First-principles data

compound & space group & case & method & remark & E$_f$ [eV] \\
\hline
VNb$_3$TaN$_5$ & No. 38 & neutral nitrogen vacancy (site 1 of 5), 50-atom cell, from the pure elements & DFT-r2SCAN & - & 4.00 \\
As$_2$Te$_3$ & - & neutral antisite arsenic on the tellurium sublattice (6-fold site) in a sheet, 35-atom cell, As-rich & DFT-r2SCAN & doubtful: the cells may differ in a second way, such as a distortion that only some of them made, so their differences needn't come from the stated change & 0.68 \\
Nb$_2$Ti$_3$ & No. 139 & neutral niobium vacancy, 25-atom cell, Nb-rich & DFT-PBEsol & - & 1.40 \\
Sc3CoIn2 & P4/mmm & neutral In vacancy, 24-atom cell, from the pure elements & DFT-HSE06 & doubtful: it includes the strain energy of another functional's geometry & 2.17 \\